K3InI4 in I4/mmm, #139 (+3% uniaxial strain along [100], other dimensions held) was studied in HSE06, where its theoretical Eg^dir equals 2.953 eV.
Within HSE06, aluminum niobate in F-43m, #216 (at 2 GPa) is found to have a theoretical Eg^dir of 6.621 eV.
SnSe2 in I-42d (-3% uniaxial strain along [110]) was studied in DD-RSH-CAM, where its theoretical Eg^dir equals 2.647 eV. Measurements on unstrained SnSe2 (CdI2 type, P-3m1) find a smallest direct gap of 1.62 eV (single crystal, 300 K, forbidden direct transitions, optical absorption edge).
Within LDA, MgZrIrIn in F-43m, #216 (+3% uniaxial strain along [110], other dimensions held) is found to have a theoretical Eg^dir of 1.102 eV.
LiBaInSb2 in I-4m2 was studied in B3PW91, where its theoretical Eg^dir equals 0.780 eV.
Within HSE06, zirconium germanate in Cmmm, #65 (+0.8% biaxial strain in the (010) plane) is found to have a theoretical Eg^dir of 3.022 eV, a total energy per atom referenced to zero strain of 2.851 meV per atom and an average in-plane normal stress (+ tensile, − compressive) of 5.361 GPa.
Within evGW0@PBEsol, Sc2InYN4 in Cm, #8 is found to have a theoretical Eg^dir of 2.443 eV.
Within MS2, RbYSeTe in R3m is found to have a theoretical Eg^dir of 2.544 eV.
Cu3TaSSe3 in R3m was studied in r2SCAN, where its theoretical Eg^dir equals 2.286 eV.
MgVPO2F8 in Cm, #8 was studied in SCAN, where its theoretical Eg^dir equals 2.509 eV.
barium hexafluorotitanate in R-3m, #166 (-1.2% uniaxial strain along [11-20]) was studied in HLE17, where its theoretical Eg^dir equals 4.561 eV.
Mg2HfO4 in C2/m (-2.25% biaxial strain in the (100) plane) was studied in HSE06, where its theoretical Eg^dir equals 5.674 eV.
arsenic trioxide in P31c, #159 (at 5 GPa) was studied in HISS, where its theoretical Eg^dir equals 4.302 eV. When As2O3 (monoclinic, P21/c) at ambient pressure is measured, the band gap is 4.0 eV.
K2BiO3F in I4mm, #107 was studied in HSE06, where its theoretical Eg^dir equals 1.721 eV.
Within vdW-DF3-opt1, CsRbK2Au2Sb2 in Pm, #6 is found to have a theoretical Eg^dir of 1.042 eV.
Within N12-SX, Be2ZnHgS4 in P-42m (+1% biaxial strain in the (001) plane) is found to have a theoretical Eg^dir of 3.053 eV, a total energy per atom referenced to zero strain of 1.053 meV per atom and an average in-plane normal stress (+ tensile, − compressive) of 1.101 GPa.